According to r2SCAN meta-GGA, Li migration by the interstitial mechanism in NiSi2 (Fm-3m) has a Bader charge on Li in the most stable configuration of 0.84 e, a μ(Li) in the lowest-energy state of 0 μB, a relaxation volume in the lowest-energy state of 8.3 Å3, a shortest Li–Si interatomic distance in the most stable configuration of 2.42 angstrom and a shortest Li–Ni interatomic distance in the most stable configuration of 2.68 angstrom.

According to r2SCAN meta-GGA, Li migration by the interstitial mechanism in Ta4N3 (I4/mmm) (vacancy-ordered rock-salt structure) has a Bader charge on Li at the saddle point of 0.80 e, a μ(Li) at the transition state of 0 μB, a relaxation volume at the saddle point of 9.8 Å3, a shortest Li–N separation in the transition-state geometry of 1.71 angstrom and a shortest Li–Ta separation in the transition-state geometry of 2.06 angstrom.

At the r2SCAN meta-GGA level, an extra Li atom in amorphous ZrB2 (relaxed from the largest voids, mean over sites) (remark: a learned potential made the glass) shows a Bader charge of Li at the transition state of the easiest hop of 0.80 e, an atoms-in-molecules (AIM) volume of Li at the saddle of the easiest diffusion jump of 2.9 Å3, a μ(Li) at the saddle point, lowest-barrier hop of 0 μB and a distance between Li and the closest neighboring atom at the saddle point of the lowest-barrier jump of 1.99 angstrom.

According to r2SCAN meta-GGA, Li diffusing by the vacancy mechanism in ruthenium monosilicide (Pm-3m) (Ru-site substitutional–vacancy pair, vacancy also on the Ru site) has a Bader charge on Li in the most stable configuration of 0.83 e, a μ(Li) in the lowest-energy state of 0 μB, a relaxation volume in the lowest-energy state of -6.3 Å3, a shortest Li–Si interatomic distance in the most stable configuration of 2.50 angstrom and a shortest Li–Ru interatomic distance in the most stable configuration of 2.88 angstrom.

At the r2SCAN meta-GGA level, substitutional Li on the W site in amorphous Ru46W28N26 (site-averaged) (remark: a learned potential made the glass) shows a Bader charge of Li of 0.86 e, an atomic volume of Li from Bader analysis of 3.0 Å3, a magnetic moment of Li of 0 μB and a separation of the lithium atom from its closest neighbor of 1.96 angstrom.

At the r2SCAN meta-GGA level, a complex of a S atom occupying a N lattice site and a Li atom occupying an Al lattice site in wurtzite aluminium nitride (P63mc) (charge -1, atom: Li with 3 N at 1.96 to 1.98 Å and 1 S at 2.18 Å, part of the defect) shows a ground-state Bader charge of Li of 0.81 e.

At the r2SCAN meta-GGA level, Li diffusing by the vacancy mechanism in zirconium boride (P6/mmm) (Zr-site substitutional–vacancy pair, vacancy also on the Zr site) shows a Bader charge on Li at the saddle point of 0.85 e, a μ(Li) at the transition state of 0 μB, a relaxation volume at the saddle point of -1.7 Å3, a shortest Li–B separation in the transition-state geometry of 2.28 angstrom and a shortest Li–Zr separation in the transition-state geometry of 2.61 angstrom.

According to r2SCAN meta-GGA, an extra Li atom in amorphous Ru50Zr50 (relaxed from the largest voids, mean over sites) (remark: a learned potential made the glass) has a Li Bader charge at the local minimum of 0.82 e, a volume assigned to lithium at rest by Bader partitioning of the charge density of 3.1 Å3, a local magnetic moment of Li in the relaxed position of 0 μB and a nearest-neighbor distance of Li in the relaxed structure of 2.50 angstrom.

According to r2SCAN meta-GGA, Li diffusing by the vacancy mechanism in zirconium(IV) carbide (Fm-3m) (Zr-site substitutional–vacancy pair, vacancy also on the Zr site) has a Bader charge on Li at the saddle point of 0.83 e, a μ(Li) at the transition state of 0.02 μB, a relaxation volume at the saddle point of 13.5 Å3 and a shortest Li–C separation in the transition-state geometry of 1.96 angstrom.